Crystal & System & Theory & Result \\
\hline
rock-salt GaN co-doped with 12.5 at.% Li and 25 at.% Hf (cation basis) & fully relaxed, single Ga30Hf12Li6N48 SQS & r2SCAN+rVV10 & effective coordination number around Ga 4.7; average bond length of Ga 2.055 Å; effective coordination number around Li 5.3; average bond length of Li 2.239 Å; effective coordination number around Hf 5.8; average bond length of Hf 2.181 Å \\
zinc and tin co-doped GaN, hexagonal BN-like polymorph with planarity enforced, 25% and 25% of cation sites respectively & fully relaxed, single Ga24Zn12Sn12N48 SQS & r2SCAN+rVV10 & effective coordination number around Ga 3.5; average bond length of Ga 1.953 Å; effective coordination number around Zn 3.3; average bond length of Zn 2.006 Å; effective coordination number around Sn 4.3; average bond length of Sn 2.091 Å \\